Computed values

Compound & Space group & Case & Functional & Remark & Relative energy vs. Fm-3m ordering [meV/atom] \\
\hline
GaNi$_{2}$Mg & P4/mmm, tetragonal & - & r2SCAN & doubtful & 15.97 \\
NbRu2Al & Pm-3m & - & HSE06 & doubtful: it includes the strain energy of another functional's geometry & 103.8 \\
magnesium hexafluorostannate & P4/mmm, tetragonal & ordered P4/mmm structure with 33% unlike-atom pairs & HSEsol & doubtful: it includes the strain energy of another functional's geometry & 282.7 \\